{"formula": "interstitial H in amorphous In-Ga-Zn-O with an In:Ga:Zn atomic ratio of 1:3:6", "case": "charge +1, as a hydroxyl whose O is bonded to Zn at 1.97 Å, In at 2.15 Å, with the next O 2.22 Å from H", "xc": "DFT (r2SCAN)", "remark": "a learned potential made the glass; this method's wavenumbers just missed their lab check", "harmonic O–H bond-stretching wavenumber [cm-1]": 3636, "O–H bond length [angstrom]": 0.970, "QTAIM charge of H [e]": 0.57}
{"formula": "GaEt3 adsorbed on bare Co(0001)", "case": "coverage 1.19 per nm², intact", "xc": "r²SCAN+rVV10", "remark": "this method missed its lab check; at best metastable, as a reacted form is lower in r2SCAN+rVV10", "adsorbate binding energy Eb (more negative = stronger binding) [eV]": -1.62}
{"formula": "gas-phase reaction ZnCl2(PH3) → ZnCl2 + PH3", "xc": "ωB97M(2)//PBE0-D3(BJ)", "remark": "not checked against measurements", "bond dissociation energy at 298 K (as an enthalpy) [kJ/mol]": 37.9}
{"formula": "TiCl4/wz-ZnO(10-10) (clean)", "case": "coverage 0.75 per nm², intact", "xc": "ωB97M-V//r²SCAN+rVV10", "remark": "not checked against measurements; at best metastable, as a reacted form is lower in r2SCAN+rVV10", "adsorbate binding energy Eb (more negative = stronger binding) [eV]": -3.40}